Bi₅Se₈ [#216], (001) surface plane, 6.0 Å film
functional: HISS
work function: 5.4 eV

La2Pd2Cu [Immm]
functional: PBEsol+DMFT
largest lasting moment of a d shell in the paramagnet: 0.006 μB
largest instantaneous moment of a d shell: 0.741 μB
mass enhancement of the quasiparticles: 1.006

Sr₄Zn [#221], Ga incorporated on the Zn sublattice, 1 in 8
functional: PBEsol
density of states within about 0.4 eV of the Fermi level: 1.327 states/eV per atom

Lu2TlF7 [Cmmm], (100) surface, 13.7 Å film
functional: r²SCAN
electron affinity: 2.3 eV